r²SCAN+rVV10 gives ordered Ga2P0.5Sb0.5Bi (#121) a computed band gap of 0.00 eV.
PBEsol gives HgMnSe2 (#156) a DOS within ~0.2 eV of EF of 0.052 states/eV per atom, a spin polarisation near the Fermi level of 16.12 % and a largest single-site spin moment (m_max) of 4.154 μ_B.
PET-OMAD-S (machine-learned potential) gives Y2Sc2GaN5 (#160) a lowest zone-centre optic mode frequency (negative when imaginary) of 78.93 cm⁻¹.
PBEsol gives silicon nitride (#227) (fixed Ge3N4 cell) (remark: doubtful) a hole effective mass mh* harmonically averaged over directions of 0.796 mₑ.
PBE gives PtNi3Si4 (#6) (+2.25% [100]/[010] shear strain) a DOS within ~0.2 eV of EF of 0.303 states/eV per atom, a strain-induced change in total energy of 2.121 meV atom⁻¹ and a shear stress component of 2.352 GPa.
HSEsol predicts that sodium manganese trifluoride (#221) has a net magnetic moment μ of 0.00 μB per atom.
PET-OMat-S (machine-learned potential) predicts that RuFe3Sn4 (R3) has a ΔHf of 0.15 eV/atom.
GFN1-xTB (tight binding) gives a free-standing 2D crystal of zirconium diselenide (uniaxial Δa/a0 = -1.2%, with a the shortest lattice vector) (remark: without LO-TO splitting) an ω_max(Γ) of 211 cm⁻¹.
PET-OMAD-S (machine-learned potential) gives VWCAs (#160) a bulk modulus K of 208 GPa.
PBEsol gives TaW3 (#223) (biaxial ε∥ = +2%, (110) plane) a DOS within ~0.2 eV of EF of 0.675 states/eV per atom, a strain-induced change in total energy of 15.90 meV atom⁻¹ and an average in-plane stress (tensile positive) of 7.769 GPa.
MACE-MPA-0 (machine-learned potential) predicts that Ta6O (C2/m) (-1% biaxial strain in the (001) plane) has a strain-induced change in total energy of 3.662 meV atom⁻¹ and an average in-plane stress (tensile positive) of -3.604 GPa.
HSE06@PBE gives gallium(II) sulfide (#187) a computed band gap of 2.24 eV. Measurements on GaS (β) find a band gap of 2.5 eV (indirect).
LDA predicts that Fe2Pt3 (#166) (FM) has a calculated density of 17.91 g/cc.
SevenNet-l3i5 (machine-learned potential) predicts that Fe3CoPdNi (Cm) (+1.2% uniaxial strain along [001]) has a volume per atom of 12.3 Å^3/atom.
WC predicts that K5Cl3Br2 (R-3m) (remark: doubtful: it includes the strain energy of another functional's geometry) has a ΔHf of -2.19 eV/atom.
PBE predicts that AgCu3O2 (#64) (uniaxially strained by +2% along [100]) has a strain-induced change in total energy of 0.463 meV atom⁻¹.